monoclinic BaBi₂HfO₈ (space group C2/m); MACE-MPA-0 (machine-learned potential); volume: 16.6 Å³ per atom
HgZnTe2 (space group Cm); B3LYP; volume: 33.9 Å³ per atom
monoclinic Ba₂MgSe₆SrZn₂ (space group C2/m); PBEsol; E_f: -1.46 eV per atom
orthorhombic Al₃GaInSb₅ (space group Imm2); PBEsol; calculated minimum direct band gap: 0.569 eV
tetragonal Fr₂I₅MoO (space group I4mm); PBEsol (remark: not the ground state); largest on-site spin moment: 0.416 μ_B
SiH3Br (space group Pmn21); PET-MAD-S 1.6+D3(BJ) (machine-learned potential) (remark: without LO-TO splitting); highest-frequency Γ mode without LO–TO splitting: 2296 cm^-1
rhombohedral Mg₄SeTe₃ (space group R3m); PET-OMAD-S (machine-learned potential); average lattice thermal conductivity at 300 K: 6.170 W/(m K); lattice thermal conductivity perpendicular to the c axis at 300 K: 6.690 W/(m K); phonon thermal conductivity along the c-axis at 300 K: 5.130 W/(m K); directionally averaged lattice thermal conductivity at 300 K without isotope scattering: 6.351 W/(m K)
tetragonal AsB₂N (space group P-4m2), at 5 GPa; TASK; calculated minimum direct band gap: 0.203 eV
tetragonal Al₂GaInN₄ (space group P-42m); r²SCAN; E_f: -0.91 eV per atom
monoclinic BiLu₂NbO₈ (space group C2); r²SCAN; static dielectric constant: 26.2
hexagonal CFO₃RbSr (space group P-6m2), +1% (10-10) biaxial strain; r²SCAN+D3(BJ)-ATM; lowest Γ-point phonon frequency excluding acoustic modes (imaginary reported as negative): 87.04 cm^-1; average ε∞: 2.307; directionally averaged long-wavelength refractive index: 1.519
trigonal CHfN₃Ta₃ (space group P3m1); SevenNet-l3i5 (machine-learned potential); E_f: -1.15 eV per atom
tetragonal As₂Ba₂MnO₂Zn₂ (space group I4/mmm), -1% (001) biaxial strain; PBEsol+SOC; DOS within ~0.2 eV of EF: 0.338 states/eV per atom; largest on-site spin moment: 4.085 μ_B; maximum magnitude of the site-projected orbital moment: 0.006 μ_B
monoclinic CaCs₂SSe₃Zn₂ (space group Cm); HSE06; ρ_calc: 4.418 g/cm^3; average nearest-neighbor distance ⟨dNN⟩: 2.752 Å; cell length a: 15.95 Å; unit cell dimension b: 4.186 Å; c-axis length: 8.386 Å; ∠(a, c) of the conventional cell: 108.7 degrees
cubic Cu₄MgZn (space group F-43m); rVV10; DOS within ~0.2 eV of EF: 0.380 states/eV per atom
tetragonal InY₃Zn₂ (space group P4/mmm); PBEsol; DOS within ~0.4 eV of EF: 0.775 states/eV per atom; max. Γ phonon freq. (computed cell): 182.1 cm^-1
zinc-blende ZnS (space group F-43m), +0.8% biaxial strain in the (110) plane; PBEsol; lowest Γ-point phonon frequency excluding acoustic modes (imaginary reported as negative): 272.0 cm^-1; average lattice thermal conductivity at 300 K: 39.68 W/(m K); directionally averaged lattice thermal conductivity at 300 K without isotope scattering: 45.13 W/(m K) [observed: unstrained ZnS (zincblende, F-43m): thermal conductivity 0.264 W/(cm K), or 26.4 W/(m K) (273 K)]
orthorhombic zinc metagermanate (space group Amm2), uniaxial strain ∥ [010]: +1.6%; PBEsol; volume: 14.3 Å³ per atom
orthorhombic Al₃PtTi₂ (space group Cmmm); r²SCAN; volume: 15.3 Å³ per atom
monoclinic AlGa₃PSb₃ (space group Cm); PBEsol (remark: without LO-TO splitting); highest-frequency Γ mode without LO–TO splitting: 386 cm^-1
hexagonal CdNaP (space group P6₃/mmc); PBEsol+D3(BJ) (remark: doubtful: it relaxed to a cell whose proportions differ from the given one's by over 8%); elastic constant C13: 26.34 GPa; elastic constant C33: 25.28 GPa; elastic constant C44: 24.89 GPa; Poisson's ratio (Voigt–Reuss–Hill average): 0.250; longitudinal wave speed cL in a polycrystal: 4.064 km s⁻¹; transverse elastic wave velocity in the polycrystal: 2.345 km s⁻¹
B2 CoAl (space group Pm-3m), +1.5% shear strain between [001] and [110]; MEAM (force field); energy relative to the unstrained structure: 1.142 meV/atom; shear stress σs: 2.090 GPa
trigonal IrNbO₉W (space group P3m1); r²SCAN; cell length a: 5.375 Å; c-axis length: 6.633 Å; ρ_calc: 6.133 g/cm^3; average nearest-neighbor distance ⟨dNN⟩: 1.863 Å
tetragonal B₂NPt₂Sr (space group I4/mmm), at 5 GPa; rev-vdW-DF2; volume: 12.8 Å³ per atom